compound, symmetry, system, theory, remark, result
monoclinic NaOH, P21/m, +2.25% biaxial strain in the (010) plane, HSE06@PBE, -, theoretical VBM–CBM gap 4.66 eV
As1 Hg3 I1 Se4, -, "isolated sheet, +1% biaxial strain in its plane", HSE06@PBE, doubtful, CBM depth below vacuum 3.56 eV